Relaxed structures from a DFT study of these cases:
- Mo(CO)6 adsorbed on a full inhibitor layer of trimethoxy(propyl)silane (bound by Si(nPr)(OMe)3 → SiC5H13O2* + CH3O*; 1.7 per nm²) on bare TiN(100)
- the reaction Mo(CO)6 → Mo(CO)5* + CO* at a full inhibitor layer of trimethoxy(propyl)silane (bound by Si(nPr)(OMe)3 → SiC5H13O2* + CH3O*; 1.7 per nm²) on bare TiN(100)
- the reaction [CH3O]* + Mo(CO)6 → [CH3O]Mo(CO)5* + CO at a full inhibitor layer of trimethoxy(propyl)silane (bound by Si(nPr)(OMe)3 → SiC5H13O2* + CH3O*; 1.7 per nm²) on bare TiN(100)
- Mo(CO)6 adsorbed on a full inhibitor layer of trimethoxy(propyl)silane (bound by Si(nPr)(OMe)3 → SiC5H13O2* + CH3O*; 1.7 per nm²), less one molecule per cell, on bare TiN(100)
- the reaction [CH3O]* + Mo(CO)6 → [CH3O]Mo(CO)5* + CO at a full inhibitor layer of trimethoxy(propyl)silane (bound by Si(nPr)(OMe)3 → SiC5H13O2* + CH3O*; 1.7 per nm²), less one molecule per cell, on bare TiN(100)

They can include metastable forms and reference structures, such as a clean host or a free molecule. Learned potentials proposed many of the starting structures, and made any amorphous part.

A slab (C24H48MoN80O15Si3Ti80), relaxed in r2SCAN+rVV10 with the first 80 atoms held:
251
Lattice="13.3585 0 0 0 13.3585 0 0 0 30" pbc="T T F"
N 0 0 6
N 6.679 0 6
Ti 4.676 0.668 6
Ti 11.355 0.668 6
N 2.672 1.336 6
N 9.351 1.336 6
Ti 0.668 2.004 6
Ti 7.347 2.004 6
N 5.343 2.672 6
N 12.023 2.672 6
Ti 3.34 3.34 6
Ti 10.019 3.34 6
N 1.336 4.008 6
N 8.015 4.008 6
Ti 6.011 4.676 6
Ti 12.691 4.676 6
N 4.008 5.343 6
N 10.687 5.343 6
Ti 2.004 6.011 6
Ti 8.683 6.011 6
N 0 6.679 6
N 6.679 6.679 6
Ti 4.676 7.347 6
Ti 11.355 7.347 6
N 2.672 8.015 6
N 9.351 8.015 6
Ti 0.668 8.683 6
Ti 7.347 8.683 6
N 5.343 9.351 6
N 12.023 9.351 6
Ti 3.34 10.019 6
Ti 10.019 10.019 6
N 1.336 10.687 6
N 8.015 10.687 6
Ti 6.011 11.355 6
Ti 12.691 11.355 6
N 4.008 12.023 6
N 10.687 12.023 6
Ti 2.004 12.691 6
Ti 8.683 12.691 6
Ti 0 0 8.112
Ti 6.679 0 8.112
N 4.676 0.668 8.112
N 11.355 0.668 8.112
Ti 2.672 1.336 8.112
Ti 9.351 1.336 8.112
N 0.668 2.004 8.112
N 7.347 2.004 8.112
Ti 5.343 2.672 8.112
Ti 12.023 2.672 8.112
N 3.34 3.34 8.112
N 10.019 3.34 8.112
Ti 1.336 4.008 8.112
Ti 8.015 4.008 8.112
N 6.011 4.676 8.112
N 12.691 4.676 8.112
Ti 4.008 5.343 8.112
Ti 10.687 5.343 8.112
N 2.004 6.011 8.112
N 8.683 6.011 8.112
Ti 0 6.679 8.112
Ti 6.679 6.679 8.112
N 4.676 7.347 8.112
N 11.355 7.347 8.112
Ti 2.672 8.015 8.112
Ti 9.351 8.015 8.112
N 0.668 8.683 8.112
N 7.347 8.683 8.112
Ti 5.343 9.351 8.112
Ti 12.023 9.351 8.112
N 3.34 10.019 8.112
N 10.019 10.019 8.112
Ti 1.336 10.687 8.112
Ti 8.015 10.687 8.112
N 6.011 11.355 8.112
N 12.691 11.355 8.112
Ti 4.008 12.023 8.112
Ti 10.687 12.023 8.112
N 2.004 12.691 8.112
N 8.683 12.691 8.112
N 6.685 0.002 10.229
Ti 4.663 0.692 10.221
Ti 11.37 0.652 10.216
N 9.354 1.335 10.23
Ti 0.676 1.984 10.226
Ti 7.338 1.999 10.191
N 5.345 2.675 10.248
Ti 3.345 3.33 10.217
Ti 10.031 3.332 10.225
N 1.334 4.005 10.236
N 8.004 4 10.238
Ti 5.973 4.673 10.208
Ti 12.687 4.678 10.235
N 10.691 5.347 10.234
Ti 2.021 6.026 10.237
Ti 8.689 6.003 10.223
N 0.004 6.669 10.236
N 6.673 6.678 10.231
Ti 4.656 7.347 10.22
Ti 11.365 7.35 10.191
N 2.667 8.021 10.247
N 9.354 8.018 10.241
Ti 0.655 8.666 10.242
Ti 7.331 8.69 10.228
N 5.338 9.351 10.242
N 12.022 9.351 10.237
Ti 3.343 10.003 10.192
Ti 10.043 10.032 10.207
N 1.335 10.691 10.236
N 8.023 10.686 10.223
Ti 6.011 11.364 10.225
Ti 12.669 11.361 10.233
N 4.002 12.022 10.225
Ti 2.003 12.721 10.207
Ti 8.709 12.687 10.201
N 0.002 13.357 10.235
N 2.668 1.343 10.26
N 12.036 2.663 10.254
N 4.002 5.342 10.261
N 10.689 12.026 10.26
Ti 9.445 1.316 12.206
Ti 1.353 4.001 12.221
Ti 8.039 4.095 12.215
Ti 10.657 5.255 12.215
Ti 6.664 6.66 12.214
Ti 9.241 8.025 12.223
Ti 1.27 10.708 12.202
Ti 8.045 10.7 12.209
Ti 4.015 12.112 12.193
N 4.682 0.668 12.334
N 11.345 0.671 12.324
N 0.674 2.013 12.331
Ti 5.228 2.72 12.285
Ti 12.028 2.681 12.301
N 3.333 3.344 12.324
N 6.027 4.674 12.317
Ti 0.082 6.629 12.276
N 4.679 7.364 12.32
Ti 2.629 7.918 12.292
N 0.655 8.69 12.348
Ti 5.479 9.352 12.288
Ti 12.037 9.467 12.28
N 10.008 10.008 12.322
N 2.018 12.681 12.324
N 8.683 12.702 12.301
Ti 6.67 13.234 12.257
Ti 13.355 13.347 12.305
N 10.01 3.335 12.374
N 12.683 4.663 12.378
N 1.998 5.993 12.406
N 8.676 6.01 12.405
N 7.357 8.682 12.415
N 6.014 11.354 12.367
N 12.698 11.357 12.387
Ti 2.643 1.314 12.506
Ti 4.013 5.371 12.486
Ti 10.673 12.029 12.515
N 7.406 2.023 12.674
N 11.292 7.32 12.676
N 3.318 10.066 12.665
Si 7.113 1.785 14.327
Si 11.636 7.47 14.332
Si 3.452 9.834 14.344
O 6.737 0.154 14.435
O 2.676 1.448 14.386
O 4.19 5.41 14.387
O 10.494 12.039 14.398
O 11.897 9.105 14.484
O 5.085 9.567 14.543
H 8.54 11.318 14.521
O 0.114 13.314 14.491
O 11.754 2.402 14.643
O 5.721 2.638 14.599
O 13.118 6.725 14.563
O 2.679 8.38 14.552
H 5.498 6.962 14.722
H 2.556 3.472 14.794
H 3.029 12.152 14.823
H 6.193 5.328 14.879
H 1.029 2.561 14.95
H 9.366 3.928 15.047
H 5.605 11.943 15.048
H 4.77 0.157 15.11
C 2.118 2.504 15.098
H 0.908 5.122 15.118
C 5.285 5.932 15.053
C 9.413 11.611 15.145
H 12.521 4.828 15.219
H 8.888 8.353 15.165
H 9.899 6.015 15.252
H 1.698 11.195 15.322
C 5.717 12.998 15.291
C 13.308 5.566 15.387
H 2.559 6.533 15.409
H 6.705 8.637 15.357
H 0.349 9.51 15.387
H 12.48 10.825 15.402
C 2.794 11.236 15.385
H 9.262 1.539 15.483
C 12.649 9.753 15.508
C 13.341 0.211 15.622
C 10.431 6.897 15.627
C 11.775 1.894 15.699
C 8.356 2.134 15.652
C 2.561 7.572 15.725
C 5.936 9.344 15.661
H 4.451 3.697 15.793
H 7.799 4.227 15.773
H 9.671 10.743 15.761
H 9.041 12.405 15.81
C 5.138 2.863 15.89
C 8.703 3.611 15.861
C 9.42 7.97 16.048
H 6.419 10.278 15.962
H 5.12 5.966 16.142
H 4.593 1.978 16.217
H 2.302 2.385 16.172
H 1.642 7.827 16.254
H 6.016 13.108 16.338
H 13.333 5.856 16.439
H 3.417 7.724 16.386
H 10.987 6.557 16.509
H 9.959 8.83 16.455
H 5.383 8.932 16.508
H 12.309 9.426 16.496
H 7.926 1.719 16.576
H 5.92 3.107 16.614
H 7.794 6.67 16.678
C 3.196 11.443 16.853
H 4.285 11.402 16.96
C 8.42 7.472 17.082
H 2.901 12.458 17.139
C 9.357 3.87 17.211
H 10.315 3.354 17.279
Mo 12.52 0.919 17.384
H 9.53 4.931 17.382
H 7.765 8.276 17.424
H 2.903 9.435 17.644
C 11.384 12.579 17.575
C 0.243 2.619 17.683
H 1.468 10.459 17.711
C 2.556 10.456 17.818
O 10.813 11.632 17.88
H 8.727 3.499 18.024
O 0.78 3.599 17.95
H 8.936 7.08 17.961
C 0.418 0.057 18.713
C 11.314 1.588 18.876
H 2.784 10.714 18.852
O 1.17 12.967 19.459
O 10.614 1.912 19.73

A slab (C24H48MoN80O15Si3Ti80), relaxed in r2SCAN+rVV10 with the first 80 atoms held:
251
Lattice="13.3585 0 0 0 13.3585 0 0 0 30" pbc="T T F"
N 0 0 6
N 6.679 0 6
Ti 4.676 0.668 6
Ti 11.355 0.668 6
N 2.672 1.336 6
N 9.351 1.336 6
Ti 0.668 2.004 6
Ti 7.347 2.004 6
N 5.343 2.672 6
N 12.023 2.672 6
Ti 3.34 3.34 6
Ti 10.019 3.34 6
N 1.336 4.008 6
N 8.015 4.008 6
Ti 6.011 4.676 6
Ti 12.691 4.676 6
N 4.008 5.343 6
N 10.687 5.343 6
Ti 2.004 6.011 6
Ti 8.683 6.011 6
N 0 6.679 6
N 6.679 6.679 6
Ti 4.676 7.347 6
Ti 11.355 7.347 6
N 2.672 8.015 6
N 9.351 8.015 6
Ti 0.668 8.683 6
Ti 7.347 8.683 6
N 5.343 9.351 6
N 12.023 9.351 6
Ti 3.34 10.019 6
Ti 10.019 10.019 6
N 1.336 10.687 6
N 8.015 10.687 6
Ti 6.011 11.355 6
Ti 12.691 11.355 6
N 4.008 12.023 6
N 10.687 12.023 6
Ti 2.004 12.691 6
Ti 8.683 12.691 6
Ti 0 0 8.112
Ti 6.679 0 8.112
N 4.676 0.668 8.112
N 11.355 0.668 8.112
Ti 2.672 1.336 8.112
Ti 9.351 1.336 8.112
N 0.668 2.004 8.112
N 7.347 2.004 8.112
Ti 5.343 2.672 8.112
Ti 12.023 2.672 8.112
N 3.34 3.34 8.112
N 10.019 3.34 8.112
Ti 1.336 4.008 8.112
Ti 8.015 4.008 8.112
N 6.011 4.676 8.112
N 12.691 4.676 8.112
Ti 4.008 5.343 8.112
Ti 10.687 5.343 8.112
N 2.004 6.011 8.112
N 8.683 6.011 8.112
Ti 0 6.679 8.112
Ti 6.679 6.679 8.112
N 4.676 7.347 8.112
N 11.355 7.347 8.112
Ti 2.672 8.015 8.112
Ti 9.351 8.015 8.112
N 0.668 8.683 8.112
N 7.347 8.683 8.112
Ti 5.343 9.351 8.112
Ti 12.023 9.351 8.112
N 3.34 10.019 8.112
N 10.019 10.019 8.112
Ti 1.336 10.687 8.112
Ti 8.015 10.687 8.112
N 6.011 11.355 8.112
N 12.691 11.355 8.112
Ti 4.008 12.023 8.112
Ti 10.687 12.023 8.112
N 2.004 12.691 8.112
N 8.683 12.691 8.112
Ti 3.346 10.002 10.135
N 6.681 0 10.232
Ti 11.364 0.637 10.211
Ti 4.657 0.689 10.23
N 9.352 1.334 10.236
Ti 0.693 1.979 10.207
Ti 7.336 1.995 10.191
N 5.343 2.671 10.249
N 12.036 2.664 10.236
Ti 3.346 3.33 10.219
Ti 10.016 3.334 10.225
N 1.337 4.008 10.23
N 8 3.999 10.237
Ti 5.975 4.669 10.211
Ti 12.694 4.695 10.218
N 10.69 5.347 10.231
Ti 2.026 6.031 10.239
Ti 8.689 6.002 10.221
N 0.008 6.675 10.232
N 6.672 6.677 10.228
Ti 11.364 7.35 10.195
Ti 4.654 7.351 10.22
N 9.352 8.02 10.239
Ti 0.662 8.667 10.25
Ti 7.327 8.691 10.225
N 5.332 9.354 10.241
N 12.026 9.351 10.238
Ti 10.046 10.038 10.207
N 8.022 10.687 10.227
Ti 6.005 11.363 10.226
Ti 12.675 11.359 10.234
N 3.997 12.017 10.24
Ti 2 12.715 10.22
Ti 8.706 12.69 10.209
N 0.003 13.355 10.231
N 2.669 1.339 10.269
N 4.004 5.343 10.263
N 2.671 8.028 10.255
N 1.341 10.688 10.25
N 10.69 12.024 10.262
Ti 9.45 1.319 12.217
Ti 12.042 2.688 12.208
Ti 1.357 4.006 12.215
Ti 8.04 4.09 12.217
Ti 10.656 5.247 12.211
Ti 6.663 6.659 12.211
Ti 9.239 8.024 12.217
Ti 1.288 10.706 12.225
Ti 8.045 10.7 12.208
Ti 4.003 12.102 12.216
N 4.668 0.664 12.347
N 11.355 0.69 12.35
N 0.655 2.02 12.323
Ti 5.222 2.717 12.287
N 3.331 3.343 12.329
N 6.029 4.67 12.314
Ti 0.091 6.629 12.27
N 4.681 7.366 12.313
Ti 2.635 7.917 12.314
Ti 5.477 9.349 12.293
Ti 12.043 9.469 12.277
N 10.009 10.007 12.325
N 8.685 12.698 12.327
Ti 6.665 13.226 12.259
Ti 13.342 13.348 12.294
N 10.023 3.328 12.401
N 12.687 4.659 12.367
N 2.006 5.994 12.41
N 8.676 6.007 12.402
N 0.661 8.689 12.361
N 7.354 8.682 12.404
N 6.011 11.348 12.367
N 12.706 11.354 12.382
N 2.007 12.686 12.353
Ti 2.631 1.312 12.519
Ti 4.018 5.374 12.487
Ti 10.672 12.023 12.522
N 11.291 7.312 12.649
N 7.396 2.016 12.675
N 3.303 10.106 12.82
Si 7.09 1.767 14.324
Si 11.636 7.45 14.302
O 6.69 0.14 14.441
O 2.572 1.484 14.412
O 4.232 5.425 14.39
O 10.587 11.989 14.413
O 13.287 0.01 14.539
O 13.129 6.724 14.532
O 11.87 9.087 14.467
O 5.186 9.485 14.513
Si 3.534 9.743 14.457
O 5.713 2.639 14.6
H 5.712 6.849 14.604
O 2.78 8.267 14.583
H 2.377 3.521 14.701
H 9.058 10.629 14.731
H 0.881 2.561 14.916
H 4.69 0.109 15.007
H 9.133 3.985 15.024
H 6.199 5.173 14.974
C 5.363 5.889 15.035
H 8.549 7.408 14.973
H 7.11 9.082 15.015
C 1.975 2.555 15.061
H 12.585 4.799 15.144
H 5.578 11.921 15.076
H 0.959 5.179 15.152
C 9.568 11.491 15.207
H 9.292 1.476 15.285
H 0.357 9.537 15.259
C 5.64 12.991 15.265
C 13.325 5.573 15.363
H 8.801 12.251 15.418
H 10.312 5.763 15.468
H 2.656 6.472 15.544
C 6.173 9.309 15.52
C 12.658 9.703 15.48
H 12.424 10.768 15.468
C 8.4 2.04 15.602
C 10.513 6.826 15.638
H 3.099 11.889 15.597
C 13.163 0.089 15.683
H 4.439 3.692 15.796
C 2.562 7.528 15.786
C 9.2 7.581 15.841
C 5.062 2.805 15.869
C 8.783 3.48 15.936
H 9.395 8.657 15.875
C 2.986 10.834 15.867
H 1.903 10.698 15.97
H 4.438 1.94 16.085
H 2.164 2.523 16.143
H 5.168 6.08 16.104
H 6.295 10.218 16.113
H 1.57 7.755 16.18
H 5.909 8.479 16.176
H 9.959 11.128 16.172
H 7.897 4.032 16.267
H 5.871 13.166 16.321
H 13.264 5.856 16.414
H 8.069 1.526 16.514
H 3.314 7.783 16.537
H 12.417 9.279 16.457
H 10.763 3.019 16.648
H 11.098 6.861 16.569
H 5.811 2.934 16.655
C 9.866 3.529 17.005
H 8.188 6.098 17.062
C 8.483 7.148 17.115
H 4.274 9.613 17.161
C 3.677 10.525 17.223
H 10.143 4.546 17.282
H 7.585 7.738 17.3
H 4.391 11.321 17.451
O 2.941 0.357 17.647
C 13.18 2.358 17.612
O 13.262 3.501 17.647
C 1.795 0.316 17.679
Mo 13.103 0.316 17.735
C 11.047 0.282 17.792
O 9.911 0.183 17.897
H 9.534 3.013 17.91
H 9.138 7.266 17.982
H 1.979 9.572 18.173
C 12.922 11.676 18.173
C 2.711 10.356 18.386
O 12.727 10.609 18.547
H 2.158 11.272 18.584
H 3.241 10.08 19.3
C 13.158 0.587 19.761
O 13.198 0.747 20.895

A slab (C18H48N80O9Si3Ti80), relaxed in r2SCAN+rVV10 with the first 80 atoms held:
238
Lattice="13.3585 0 0 0 13.3585 0 0 0 25" pbc="T T F"
N 0 0 6
N 6.679 0 6
Ti 4.676 0.668 6
Ti 11.355 0.668 6
N 2.672 1.336 6
N 9.351 1.336 6
Ti 0.668 2.004 6
Ti 7.347 2.004 6
N 5.343 2.672 6
N 12.023 2.672 6
Ti 3.34 3.34 6
Ti 10.019 3.34 6
N 1.336 4.008 6
N 8.015 4.008 6
Ti 6.011 4.676 6
Ti 12.691 4.676 6
N 4.008 5.343 6
N 10.687 5.343 6
Ti 2.004 6.011 6
Ti 8.683 6.011 6
N 0 6.679 6
N 6.679 6.679 6
Ti 4.676 7.347 6
Ti 11.355 7.347 6
N 2.672 8.015 6
N 9.351 8.015 6
Ti 0.668 8.683 6
Ti 7.347 8.683 6
N 5.343 9.351 6
N 12.023 9.351 6
Ti 3.34 10.019 6
Ti 10.019 10.019 6
N 1.336 10.687 6
N 8.015 10.687 6
Ti 6.011 11.355 6
Ti 12.691 11.355 6
N 4.008 12.023 6
N 10.687 12.023 6
Ti 2.004 12.691 6
Ti 8.683 12.691 6
Ti 0 0 8.112
Ti 6.679 0 8.112
N 4.676 0.668 8.112
N 11.355 0.668 8.112
Ti 2.672 1.336 8.112
Ti 9.351 1.336 8.112
N 0.668 2.004 8.112
N 7.347 2.004 8.112
Ti 5.343 2.672 8.112
Ti 12.023 2.672 8.112
N 3.34 3.34 8.112
N 10.019 3.34 8.112
Ti 1.336 4.008 8.112
Ti 8.015 4.008 8.112
N 6.011 4.676 8.112
N 12.691 4.676 8.112
Ti 4.008 5.343 8.112
Ti 10.687 5.343 8.112
N 2.004 6.011 8.112
N 8.683 6.011 8.112
Ti 0 6.679 8.112
Ti 6.679 6.679 8.112
N 4.676 7.347 8.112
N 11.355 7.347 8.112
Ti 2.672 8.015 8.112
Ti 9.351 8.015 8.112
N 0.668 8.683 8.112
N 7.347 8.683 8.112
Ti 5.343 9.351 8.112
Ti 12.023 9.351 8.112
N 3.34 10.019 8.112
N 10.019 10.019 8.112
Ti 1.336 10.687 8.112
Ti 8.015 10.687 8.112
N 6.011 11.355 8.112
N 12.691 11.355 8.112
Ti 4.008 12.023 8.112
Ti 10.687 12.023 8.112
N 2.004 12.691 8.112
N 8.683 12.691 8.112
N 6.682 0.002 10.231
Ti 11.348 0.645 10.2
Ti 4.658 0.696 10.229
N 9.349 1.336 10.233
Ti 0.699 1.995 10.199
Ti 7.34 1.995 10.191
N 12.037 2.665 10.235
Ti 3.349 3.329 10.226
Ti 10.018 3.337 10.225
N 1.338 4.008 10.233
N 8.002 4 10.239
Ti 5.975 4.669 10.215
Ti 12.691 4.696 10.219
N 10.69 5.35 10.233
Ti 2.024 6.022 10.241
Ti 8.69 6.004 10.223
N 0.006 6.673 10.232
N 6.673 6.676 10.23
Ti 4.657 7.346 10.219
Ti 11.363 7.354 10.19
N 2.668 8.018 10.245
N 9.355 8.02 10.241
Ti 0.656 8.663 10.244
Ti 7.334 8.688 10.228
N 12.021 9.348 10.238
N 5.339 9.35 10.239
Ti 3.342 10.002 10.2
Ti 10.042 10.037 10.208
N 1.334 10.69 10.234
N 8.02 10.687 10.228
Ti 12.665 11.345 10.225
Ti 6.008 11.367 10.226
N 4.003 12.023 10.224
Ti 2.016 12.716 10.202
Ti 8.708 12.688 10.209
N 0.001 13.357 10.23
N 2.67 1.343 10.265
N 5.348 2.674 10.252
N 4.004 5.34 10.267
N 10.688 12.025 10.26
Ti 9.455 1.317 12.215
Ti 12.045 2.685 12.209
Ti 1.356 4.003 12.219
Ti 8.04 4.092 12.219
Ti 10.658 5.25 12.215
Ti 6.664 6.659 12.214
Ti 9.242 8.024 12.222
Ti 1.263 10.715 12.199
Ti 8.045 10.7 12.21
Ti 4.01 12.119 12.194
Ti 13.344 13.356 12.217
N 4.674 0.671 12.35
N 0.654 2.004 12.343
Ti 5.224 2.714 12.29
N 3.328 3.338 12.349
N 6.028 4.671 12.322
Ti 0.086 6.63 12.27
N 4.68 7.365 12.32
Ti 2.628 7.912 12.287
Ti 5.479 9.347 12.28
Ti 12.041 9.47 12.282
N 10.008 10.009 12.329
N 1.997 12.683 12.34
N 8.685 12.7 12.329
Ti 6.67 13.23 12.258
N 11.368 0.687 12.353
N 10.027 3.329 12.4
N 12.687 4.659 12.372
N 2.001 5.99 12.411
N 8.678 6.007 12.405
N 0.655 8.692 12.353
N 7.358 8.682 12.415
N 6.011 11.352 12.364
N 12.703 11.372 12.392
Ti 2.627 1.311 12.523
Ti 4.017 5.372 12.491
Ti 10.676 12.025 12.517
N 3.318 10.062 12.644
N 7.406 2.018 12.686
N 11.292 7.315 12.681
Si 7.112 1.762 14.333
Si 11.64 7.455 14.33
Si 3.444 9.835 14.316
O 6.7 0.138 14.448
O 2.592 1.362 14.429
O 4.221 5.441 14.407
O 10.582 11.996 14.41
O 11.872 9.092 14.502
O 5.079 9.596 14.54
O 5.741 2.642 14.62
O 13.137 6.737 14.561
H 5.728 6.842 14.62
O 2.694 8.38 14.569
H 9.132 10.569 14.787
H 2.138 3.321 14.901
H 8.579 7.516 14.936
H 4.708 0.134 15.032
H 9.311 3.841 14.987
H 6.192 5.157 14.97
C 5.365 5.882 15.044
H 3.012 12.157 14.961
H 0.796 2.157 15.08
H 12.687 4.768 15.093
H 5.567 11.929 15.064
C 1.886 2.282 15.19
H 1.036 5.248 15.167
H 1.642 11.157 15.223
C 9.552 11.51 15.197
H 9.286 1.325 15.274
H 6.915 9.125 15.275
H 8.723 12.229 15.283
C 5.651 12.994 15.272
C 0.015 5.575 15.36
H 12.403 10.821 15.427
C 2.73 11.183 15.383
H 10.272 5.772 15.454
C 8.452 1.967 15.603
H 2.818 6.612 15.586
H 0.247 9.489 15.554
C 12.544 9.749 15.572
H 4.375 3.664 15.728
C 10.496 6.826 15.653
C 5.916 9.335 15.657
C 9.192 7.603 15.845
C 2.592 7.657 15.797
C 5.069 2.839 15.868
C 8.966 3.369 15.916
H 9.412 8.668 15.967
H 4.515 1.943 16.145
H 5.183 6.067 16.117
H 1.581 7.764 16.195
H 5.559 8.469 16.217
H 9.909 11.28 16.214
H 2.128 2.184 16.259
H 8.141 3.987 16.287
H 5.965 10.203 16.319
H 5.896 13.144 16.33
H 13.266 5.82 16.421
H 8.092 1.487 16.525
H 10.957 2.791 16.535
H 3.306 8.039 16.532
H 12.109 9.448 16.53
H 5.796 3.088 16.646
H 11.061 6.83 16.597
C 10.101 3.343 16.933
H 8.1 6.055 16.902
C 3.014 11.185 16.89
C 8.395 7.096 17.042
H 4.096 11.19 17.06
H 2.743 13.318 17.108
H 10.437 4.346 17.201
H 7.487 7.68 17.204
H 2.642 10.263 17.349
H 1.303 12.378 17.471
C 2.39 12.394 17.575
H 9.785 2.84 17.851
H 8.994 7.153 17.955
H 2.63 12.428 18.64
